DFT results

Crystal; Space group; Case; Method; Result
rhombohedral MgPb₂Sn₂S₅; R3m, #160; (112̄0) slab, 4.0 Å thick film; DFT (PBEsol); ionization potential 4.98 eV
half-Heusler HfPtPb; F4̄3m, #216; (110) slab, 11.3 Å thick film; r2SCAN meta-GGA; "mean distance to the nearest neighbour 2.736 Å; distance between the film's outermost nuclei 9.931 Å; shortest distance between two atoms 2.595 Å"